Simulation summary

We ran r²SCAN+rVV10 on coherently strained Os on Au(100) (θ = 1 ML) and found that its electron work function is 5.16 eV, its d_min between first-ML atoms and substrate Au is 2.79 Å, its net atomic charge from Bader analysis, per first-layer atom is 0.13 e, its absolute Hirshfeld spin moment per atom of the top layer is 2.07 μ_B and its first moment of the top layer's d-projected DOS relative to EF is -1.10 eV.
We ran r²SCAN+rVV10 on coherently strained Re on Au(100) (3 monolayers) and found that its electron work function is 4.90 eV, its d_min between first-ML atoms and substrate Au is 2.85 Å, its net atomic charge from Bader analysis, per first-layer atom is 0.27 e, its absolute Hirshfeld spin moment per atom of the top layer is 0.00 μ_B and its first moment of the top layer's d-projected DOS relative to EF is -0.76 eV.
We ran r²SCAN+rVV10 on a full inhibitor layer of pinacolborane (bound by HBpin → BC6H12O2* + ½ H2) on clean Ru(0001) surface (1.57 nm² periodic slab, molecular surface concentration 2.5 nm⁻²) and found that its workfunction is 3.00 eV.
When a free-standing 0.85 nm diameter [111] nanowire of NiAl [Pm-3m] (24 atoms per repeat, as Al12Ni12) is calculated with r²SCAN (remark: this method missed its lab check on elements' work functions), the Φ is 4.63 eV.
We ran rev-vdW-DF2 on an adsorbed layer of NH on Si-terminated NiSi2(111) (in-plane cell area 1.15 nm²) and found that its Φ at 0.9 adsorbates per nm² is 4.59 eV and its mean net charge per adsorbate from Bader analysis, coverage 0.9 per nm² is -1.28 e.
We ran r²SCAN+rVV10 on an inhibitor layer of butanoic acid (bound by nPrCOOH → C4H7O* + O* + ½ H2) on clean W(110) surface (1.48 nm² periodic slab, molecular surface concentration 0.7 nm⁻²) (remark: the first product reacted further) and found that its workfunction is 4.57 eV.
When a free-standing 1.64 nm diameter [100] nanowire of tetragonal TaAs [I41md, No. 109] (42 atoms per unit cell, composition Ta21As21) is calculated with PBEsol on rescaled r²SCAN geometries (remark: this method missed its lab check on elements' work functions; partly reconstructed from the ideal cut), the Φ is 4.02 eV.
We ran r²SCAN+rVV10 on pseudomorphic Co on monolayer h-BN (1 monolayer) and found that its electron work function is 4.65 eV, its d_min between first-ML atoms and substrate N is 3.11 Å, its net atomic charge from Bader analysis, per first-layer atom is 0.01 e, its absolute Hirshfeld spin moment per atom of the top layer is 1.95 μ_B and its first moment of the top layer's d-projected DOS relative to EF is -1.48 eV.
We ran RPBE//r²SCAN+rVV10 on the clean Al(110) surface after uptake of 13.3 N atoms/nm² (surface area of 0.90 nm² per cell) (remark: a rebuilt layer, which a real surface needn't reach; r2SCAN+rVV10 missed its lab check on level shifts) and found that its electron work function is 3.11 eV and its Δφ vs. the unmodified surface is -0.91 eV.
We ran RPBE on rescaled r²SCAN geometries on a free-standing 0.8 nm diameter [010] nanowire of orthorhombic NiSi [Pnma, No. 62] (14 atoms per unit cell, composition Ni7Si7) (remark: this method missed its lab check on elements' work functions; partly reconstructed from the ideal cut) and found that its Φ is 4.43 eV.
When a free-standing 1.78 nm thick (10-10) film of hexagonal TaN [P-6m2, No. 187] (thickness: 14 atomic layers, surfaces: nonequivalent, top termination: Ta) is calculated with PBEsol on rescaled r²SCAN geometries (remark: this method missed its lab check on elements' work functions), the electron work function W, mean of the top and bottom sides is 5.43 eV.
When Zn adatom overlayer on Mo(110) (in-plane cell area 1.12 nm²) is calculated with rev-vdW-DF2 (remark: lies above a mixture of thinner and denser layers in rev-vdW-DF2), the Φ at 10.7 adsorbates per nm² is 4.46 eV and the mean net charge per adsorbate from Bader analysis, coverage 10.7 per nm² is -0.08 e.